- Ru<sub>7</sub>Cu (Fm-3m, cubic): GGA-PBEsol enthalpy of formation 0.26 eV per atom
- Fe2Ir4GaAl (P4/mmm): GGA-PBEsol isotropic aggregate V<sub>P</sub> 5.017 km s⁻¹, transverse wave speed c<sub>T</sub> in a polycrystalline solid 2.509 km s⁻¹, Debye temperature (elastic) 353.1 K